Calculated properties

We ran HSE06 on the complex formed by Ti on the In site and Mg on the In site in bixbyite indium oxide (charge +1, spin 1/2, on the In site with 6 O at a mean 2.18 Å and the In site with 6 O at a mean 2.19 Å, about C1 symmetry, nucleus: In with 6 O at 2.12 to 2.36 Å, 2.36 Å from the atom with the most spin) (remark: a lower, rearranged state exists; the isotropic part lacks core polarization) and found that its A_iso(¹¹⁵In) is -28.8 MHz and its axial component of the ¹¹⁵In hyperfine tensor, (A∥ − a_iso)/2 is -1.40 MHz.